crystal & method & remark & reaction threshold energy from thermochemistry at 0 K [eV] \\
\hline
gas-phase dissociative ionization e⁻ + CoMe(CO) → CoMe + CO⁺ + 2 e⁻ & PBE0-D3(BJ)//ωB97X-D3(BJ) & not checked against measurements; the double hybrid and the other functionals disagree & 15.51 \\
gas-phase dissociative ionization e⁻ + Sn(vinyl)4 → Sn(vinyl)3 + C2H3⁺ + 2 e⁻ & B2GP-PLYP-D3(BJ)//ωB97X-D3(BJ) & not checked against measurements & 11.84 \\